Computed values

the reaction ring-C5* → CCCCC* on Ir(211), ring-C5: a ring of bare carbon atoms by optB88-vdW//rev-vdW-DF2 (remark: not checked against measurements) => reaction energy at infinite separation of the adsorbed species -1.62 eV
cyclo[C(C)CHCHCHCH]* + O* → cyclo[C(C)CCHCHCH]* + OH* on Rh(111) by optB88-vdW//rev-vdW-DF2 (remark: not checked against measurements) => reaction energy at infinite separation of the adsorbed species 0.84 eV
dissociation of adsorbed CH3CH2I into adsorbed CH2CH2I and H on CH3-precovered Ru(0001) (5.9 CH3 per nm²), simulation cell of 1.02 nm² in the surface plane by RPBE//rev-vdW-DF2 (remark: not checked against measurements; an adsorbed state may be short-lived) => reaction energy at infinite separation of the adsorbed species 0.83 eV
bare Cu(111), reaction HfCp(NMe2)3 → C11H22HfN3* + H* (by C-H scission; HfCp(NMe2)3 = (cyclopentadienyl)tris(dimethylamido)hafnium) at a full inhibitor layer of butyl(dimethylamino)dimethylsilane (bound by SiMe2(nBu)(NMe2) → SiC8H20N* + ½ H2; 1.3 per nm²), 1.48 nm² cell by optB88-vdW//r²SCAN+rVV10 (remark: not checked against measurements; a product has no bond to the surface, and might desorb) => reaction energy from the separated reactants to the adsorbed products 0.18 eV
a-SiO2 (4.1 OH/nm²), reaction O-H* + Ru(dmpd)2 → O-Ru(dmpd)* + Hdmpd (Ru(dmpd)2 = bis(2,4-dimethylpentadienyl)ruthenium) at a full inhibitor layer of bis(dimethylamino)dimethylsilane (bound by SiMe2(NMe2)2 + H* → SiC4H12N* + C2H7N; 2.1 per nm²), lateral cell area: 1.45 nm² by r²SCAN+rVV10 (remark: not checked against measurements; one patch of a glass that a learned potential made; the slab has a lower form) => reaction energy from the separated reactants to the adsorbed products 0.58 eV
clean W(110), reaction HfCp(NMe2)3 → Hf(NMe2)3* + C5H5* (HfCp(NMe2)3 = (cyclopentadienyl)tris(dimethylamido)hafnium), lateral cell area: 1.13 nm² by optB88-vdW//r²SCAN+rVV10 (remark: not checked against measurements) => reaction energy from the separated reactants to the adsorbed products -2.95 eV
the reaction Ti(NH)Cl3* → Ti(NH)Cl2* + Cl* on N/Ti-terminated TiN(100) by RPBE//rev-vdW-DF2 (remark: this method puts whole depositions too far uphill) => reaction energy at infinite separation of the adsorbed species 0.33 eV
the reaction cyclo[C(CH3)(SiH3)CHCHCHCH]* → cyclo[C(CH3)(SiH2)CHCHCHCH]* + H* on Sc/Si-terminated ScSi(010) (axes c < a < b) by optB88-vdW//rev-vdW-DF2 (remark: not checked against measurements; the program warned about an electronic state) => reaction energy at infinite separation of the adsorbed species -0.16 eV
reaction Ir(Me-amd)(CO)* → Ir(CO)* + Me-amd* on Si-terminated IrSi(011) (axes b < a < c), Me-amd: N,N'-dimethylacetamidinate by rev-vdW-DF2 (remark: this method puts whole depositions too far uphill) => reaction energy at infinite separation of the adsorbed species -0.07 eV
dissociation of adsorbed SiHCH3 into adsorbed SiCH3 and H on the Ni/Si-terminated NiSi(111) surface by rev-vdW-DF2 (remark: not checked against measurements) => reaction energy at infinite separation of the adsorbed species -0.91 eV
Cl-terminated Si(110), reaction BH3(g) + Cl* → BH2* + HCl(g) (exchange with a surface group; the two bonds swap partners) at a surface Si atom, 1.25 nm² slab cell by rev-vdW-DF2//r²SCAN+rVV10 (remark: not checked against measurements; includes the strain of a crowded layer) => energy of the separated products relative to the separated reactants 0.24 eV
amorphous TiO2 with 4.1 OH per nm², reaction Ru(tmm)(CO)3 → Ru(tmm)(CO)2* + CO (Ru(tmm)(CO)3 = tricarbonyl(trimethylenemethane)ruthenium) at a full inhibitor layer of aniline (bound by aniline + OH* → C6H6N* + H2O; 2.7 per nm²), 1.46 nm² cell by rev-vdW-DF2//r²SCAN+rVV10 (remark: not checked against measurements; one patch of a glass that a learned potential made) => reaction energy from the separated reactants to the adsorbed products 0.72 eV, reaction energy between isolated reactants and isolated products 0.72 eV
a-Ta2O5 (4.7 OH/nm²), reaction O-H* + Hf(NEtMe)4 → O-Hf(NEtMe)3* + HNEtMe (Hf(NEtMe)4 = tetrakis(ethylmethylamido)hafnium), lateral cell area: 1.27 nm² by rev-vdW-DF2//r²SCAN+rVV10 (remark: not checked against measurements; one patch of a glass that a learned potential made; the slab has a lower form) => reaction energy from the separated reactants to the adsorbed products -2.62 eV, reaction energy between isolated reactants and isolated products -1.71 eV, byproduct desorption energy, E_des 0.91 eV
bare C54-TiSi2(001), reaction Hf(NO3)4 → HfN3O10* + NO2* (in which further bonds part too), 1.57 nm² cell by RPBE//r²SCAN+rVV10 (remark: not checked against measurements; a structure isn't fully relaxed; other bonds change too; the slab has a lower form) => annealed-surface reaction energy, separated reactants to adsorbed products -7.04 eV
fragmentation of surface-bound Ni(cyclo[CCHCHCHCH])(CH2CHCH2) into Ni(CH2CHCH2) and cyclo[CCHCHCHCH] adsorbates on silicon-terminated NiSi2(111) by rev-vdW-DF2 (remark: this method puts whole depositions too far uphill) => reaction energy at infinite separation of the adsorbed species -0.55 eV
a-HfO2 (6.7 OH/nm²), reaction [C4H9S]* + HfCp2Me2 → Me* + [C4H9S]Hf(C5H5)2Me (HfCp2Me2 = bis(cyclopentadienyl)dimethylhafnium) at a full inhibitor layer of butanethiol (bound by BuSH + OH* → C4H9S* + H2O; 3.3 per nm²), lateral cell area: 1.19 nm² by ωB97M-V//r²SCAN+rVV10 (remark: not checked against measurements; one patch of a glass that a learned potential made) => reaction energy from the separated reactants to the adsorbed products 0.04 eV
Si0.5Ge0.5(100)-(2×1), with one F on each dimer atom, etch step (*Ge)SiF3 + F(g) → *Ge• + SiF4(g) (F• breaking the last Si-Ge back bond, from the Si side; once the site has reacted with 2 F2), at a site where one Si atom starts bonded to F at 1.56, F at 1.59, F at 1.59, Ge at 2.36 Å, 1.22 nm² cell by r²SCAN+rVV10 (remark: not checked against measurements; its electronic state is in doubt; one random arrangement of the alloy) => reaction energy with products still adsorbed, relative to the separated reactants -4.87 eV, reaction energy of the product desorption step 0.59 eV
amorphous Al2SiO5, reaction Al-O + HF → Al-F + H-O of one molecule with one Al-O bond, mean over 3 typical bonds by r²SCAN+rVV10 (remark: this method missed its lab check on reaction energies; a learned potential made the glass; the search is unsure in glasses with a metal; many such bonds gave no path; at some sites the attacked bond doesn't fully break) => ΔE_rxn (vs. free molecule + empty glass, negative = favourable) -0.21 eV
the reaction ScCl3* → ScCl2* + Cl* on Al/Sc-terminated Al3Sc(111) by RPBE//rev-vdW-DF2 (remark: this method puts whole depositions too far uphill) => reaction energy at infinite separation of the adsorbed species 0.68 eV
reaction Al(EtCp)* → Al* + (EtCp)* on Al/Ir-terminated IrAl(110) by r²SCAN+rVV10//rev-vdW-DF2 (remark: this method puts whole depositions too far uphill) => reaction energy at infinite separation of the adsorbed species 0.56 eV
reaction Co(iPr-amd)* + H* → Co* + HiPr-amd* on Si-terminated CoSi2(111), HiPr-amd: N,N'-diisopropylacetamidine, iPr-amd: N,N'-diisopropylacetamidinate by optB88-vdW//rev-vdW-DF2 (remark: this method puts whole depositions too far uphill) => reaction energy at infinite separation of the adsorbed species 0.58 eV
reaction Ru(C6H6)(chd)* → Ru(chd)* + C6H6* on Al-terminated RuAl(100), chd: 1,3-cyclohexadiene by r²SCAN+rVV10//rev-vdW-DF2 (remark: this method puts whole depositions too far uphill) => reaction energy at infinite separation of the adsorbed species -2.21 eV
the reaction Ta(CH3)3Cl2* + Al(CH3)2Cl* → Ta(CH3)3Cl* + Al(CH3)2Cl2* on Al-terminated Al3Ta(110) by optB88-vdW//rev-vdW-DF2 (remark: this method puts whole depositions too far uphill; an adsorbed state has a lower form, perhaps behind a barrier) => reaction energy at infinite separation of the adsorbed species -1.57 eV
loss of one H atom from adsorbed CHCCHC to the surface, forming CHCCC* and H*, on Al-terminated CuAl2(001) (θ phase) by rev-vdW-DF2 (remark: not checked against measurements; the surface itself rearranges) => reaction energy at infinite separation of the adsorbed species 0.23 eV